Relaxed structures from a DFT study of the gas-phase reaction Ru(EtCp)(dmpd) + SiH(NH2)3 → RuH(EtCp) + Si(NH2)3(CH(C(CH2)(CH3))2); second reactant: a molecular model of a hydride on nitride, surface modeled: silicon nitride, dmpd: 2,4-dimethylpentadienyl

They can include metastable forms and fragments. Learned potentials proposed many of the starting structures.

A free molecule (7 C, 17 H, 3 N and 1 Si atoms, singlet), relaxed in ωB97X-D3(BJ):
28
pbc="F F F"
C -0.744 -1.444 -1.782
H -0.697 -0.5 -2.333
H -1.131 -2.32 -2.313
C -0.365 -1.533 -0.5
C -0.459 -2.829 0.267
H -0.884 -3.64 -0.343
H -1.091 -2.691 1.16
H 0.538 -3.141 0.62
C 0.13 -0.348 0.314
H 0.872 -0.732 1.039
C -0.972 0.315 1.124
C -2.256 0.338 0.741
H -3.013 0.843 1.349
H -2.588 -0.154 -0.177
C -0.521 0.969 2.407
H -1.341 1.514 2.898
H -0.141 0.207 3.109
H 0.31 1.668 2.221
Si 1.123 0.917 -0.691
N -0.05 1.898 -1.466
H 0.179 2.695 -2.036
H -0.999 1.91 -1.129
N 2.17 1.952 0.2
H 1.832 2.806 0.611
H 3.01 1.614 0.642
N 2.215 0.006 -1.651
H 1.886 -0.788 -2.177
H 2.988 0.47 -2.103

The products' complex (14 C, 27 H, 3 N, 1 Ru and 1 Si atoms, singlet), relaxed in ωB97X-D3(BJ):
46
pbc="F F F"
Ru 0.476 -0.135 -1.027
C 1.12 -1.784 0.207
H 1.973 -2.323 -0.217
H 0.282 -2.422 0.494
C 1.36 -0.579 0.901
C 2.773 -0.11 1.158
H 3.124 -0.518 2.123
H 2.838 0.988 1.218
H 3.465 -0.46 0.376
C 0.259 0.017 1.776
H 0.694 0.873 2.323
C -0.645 0.582 0.681
C -1.452 -0.291 -0.082
H -2.259 0.142 -0.683
H -1.649 -1.305 0.273
C -0.968 2.055 0.761
H -1.619 2.236 1.637
H -1.509 2.403 -0.132
H -0.063 2.67 0.886
C -2.119 0.288 -3.862
H -1.632 -0.19 -4.727
H -3.122 0.607 -4.184
H -2.227 -0.474 -3.075
C -1.306 1.476 -3.352
H -1.861 1.993 -2.552
H -1.185 2.216 -4.164
C 0.056 1.107 -2.824
C 0.848 1.888 -1.919
H 0.535 2.825 -1.461
C 2.102 1.246 -1.73
H 2.917 1.605 -1.104
C 2.11 0.051 -2.517
H 2.935 -0.654 -2.613
C 0.86 -0.018 -3.203
H 0.563 -0.805 -3.894
N -1.738 -0.056 3.798
H -2.339 -0.416 4.523
H -1.59 0.935 3.906
Si -0.511 -1.057 3.114
H -0.213 -1.453 -1.526
N -1.349 -2.514 2.763
H -0.843 -3.346 2.508
H -2.274 -2.489 2.364
N 0.836 -1.591 4.048
H 1.639 -0.997 4.184
H 0.707 -2.22 4.825
